First-principles data

Crystal	Case	Theory	Remark	Result
Ca and Ta co-doped wurtzite GaN (8.33% and 4.17% of cation sites, respectively)	stress-free, one quasi-random Ga42Ca4Ta2N48 cell, single domain	r²SCAN	not checked against measurements	piezoelectric stress constant e33 0.93 C/m2; piezoelectric stress constant e31 -0.40 C/m2; piezoelectric stress constant e15 -0.27 C/m2; e31,f piezoelectric coefficient of a substrate-clamped film -0.72 C/m2
dissociation step Mo(NH2)I(ad) → MoI(ad) + NH2(ad) on β-Mo2N(001) with mixed Mo/N termination	-	harmonic transition-state theory on RPBE//rev-vdW-DF2	-	log₁₀(k_−1/s⁻¹), reverse step, per site with θ = 1 for each reacting adsorbate, T = 300 °C 10.7
amorphous In-Ga-Zn oxide (In:Ga:Zn = 2:1:1)	O atom (bonded to 1 In, 1 Ga and 1 Zn; to 1 In, 2 Ga and 1 Zn without the defect; 2.71 Å from the defect) at an O vacancy holding one H (charge +1; as H on metal; the missing O was bonded to 1 In, 1 Ga and 1 Zn; nearest metals Zn at 1.7 Å, In at 2.1 Å, Ga at 2.5 Å, Ga at 3.0 Å and Zn at 3.6 Å)	LAK on r2SCAN geometries	such values missed their lab check; a learned potential made the glass; includes a lasting rearrangement of the glass	¹⁷O C_Q 5.52 MHz
clean Mo(110)	reaction MoO2Cl2 → MoO2Cl* + Cl* at a full inhibitor layer of C6H6 (bound by C6H6 → C6H5* + ½ H2; 2.6 per nm²), less one molecule per cell,, 1.54 nm² cell, gas at 10 Pa	transition-state theory on optB88-vdW//r2SCAN+rVV10	not checked against measurements; the product can fall back, so it assumes a further step that takes 1 s; with estimated vibrations	base-10 logarithm of the per-site net rate in s⁻¹ at 250 °C, assuming no competing reactions -1.2; base-10 logarithm of the per-site net rate in s⁻¹ at 400 °C, assuming no competing reactions -0.9; base-10 logarithm of the per-site net rate in s⁻¹ at 550 °C, assuming no competing reactions -0.7
tetragonal Hf0.5Zr0.5O2 (P42/nmc)	clamped to the polar phase's (101) plane at +2% biaxial strain, in its own lowest orientation, one quasi-random Hf16Zr16O64 cell	r2SCAN+rVV10	the tetragonal cell is distorted, and is tetragonal only on average	effective coordination number of hafnium 6.3; average bond length of Hf 2.122 Å; effective coordination number of zirconium 6.6; average bond length of Zr 2.151 Å; effective coordination number of oxygen 3.3; average bond length of O 2.140 Å
Σ15 (5-12)[11-2] symmetric tilt grain boundary in L12 Al3Sc	-	PBEsol + Landauer transport	the same calculation in r2SCAN missed its lab check on pure metals' clean boundaries	area-normalized resistance 1.48 fΩ m²; ⟨R⟩, average electron reflection probability 46.1 %; G/A (Landauer) 0.3118 ×10¹⁵ S/m²
amorphous SiO2 with 4.1 OH/nm²	reaction [C5H7O2]* + MoO2Cl2 → Cl* + [C5H7O2]MoO2Cl* at a full inhibitor layer of acetylacetone (enol) (bound by Hacac → C5H7O2* + H*; 0.7 per nm²), 1.45 nm² cell	ωB97M-V//r2SCAN+rVV10	not checked against measurements; one patch of a glass that a learned potential made; the slab has a lower form	transition-state energy relative to the separated reactants 0.49 eV; activation barrier from the adsorbed state 1.43 eV; energy change of reaction from isolated reactants to adsorbed products 0.47 eV
gas-phase dissociation HfCpMe2⁻ → HfCpMe + CH3⁻	-	ωB97M-V//ωB97X-D3(BJ)	not checked against measurements; spin-contaminated	energy change on dissociation at 0 K 3.29 eV